First-principles data

| crystal | system | method | remark | result |
|---|---|---|---|---|
| clean Al(111) surface | recoil ejection of Al from the surface, kick 50° from the outward normal at a random open azimuth to the Al atom, which has 9 Al-Al bonds to the surface and is outermost, 0.83 nm² cell at 0 K | r2SCAN molecular dynamics | not checked against measurements | estimated outward translational energy of the desorbed Al atom after a recoil of 6.658 eV 0.28 eV; estimated outward translational energy of the desorbed Al atom after a recoil of 7.441 eV 0.94 eV; estimated outward translational energy of the desorbed Al atom after a recoil of 9.606 eV 2.52 eV |
| clean NiAl(110) | recoil ejection of Al from the surface, kick along the outward normal to the Al atom, which has 6 Al-Ni and 4 Al-Al bonds to the surface and is outermost, 0.92 nm² cell at 0 K | r2SCAN molecular dynamics | not checked against measurements | estimated outward translational energy of the desorbed Al atom after a recoil of 6.623 eV 0.21 eV; estimated outward translational energy of the desorbed Al atom after a recoil of 9.074 eV 2.70 eV |